DFT results

Am<sub>2</sub>LiO<sub>3</sub> [Immm] by DFT-r2SCAN -> unscreened Drude plasma energy 1.23 eV, lowest unscreened intraband plasma energy over electric-field directions 0.79 eV, solar absorptance α<sub>s</sub> (opaque) 75 %, VLT (10 nm film) 73 %, ⟨ε<sub>2</sub>^inter⟩ (800–2500 nm) 9.1
AlZr<sub>3</sub> [I4/mmm] by DFT-r2SCAN -> unscreened Drude plasma energy 3.80 eV, lowest unscreened intraband plasma energy over electric-field directions 2.69 eV, first (lowest) plasmon energy 15.80 eV, −ε<sub>1</sub>/ε<sub>2</sub> at 633 nm 0.02, solar absorptance α<sub>s</sub> (opaque) 38 %, VLT (10 nm film) 19 %
As<sub>2</sub>RuTi<sub>6</sub> [P-62m] by DFT-r2SCAN -> unscreened Drude plasma energy 2.71 eV, lowest unscreened intraband plasma energy over electric-field directions 1.95 eV, first (lowest) plasmon energy 9.59 eV, −ε<sub>1</sub>/ε<sub>2</sub> at 633 nm 0.15, solar absorptance α<sub>s</sub> (opaque) 41 %, VLT (10 nm film) 24 %
Ru<sub>3</sub>Ta<sub>4</sub>W [I4/mmm] by DFT-r2SCAN -> unscreened Drude plasma energy 4.11 eV, lowest unscreened intraband plasma energy over electric-field directions 3.20 eV, first (lowest) plasmon energy 15.97 eV, solar absorptance α<sub>s</sub> (opaque) 41 %, VLT (10 nm film) 12 %, width of the hyperbolic region 0.00 eV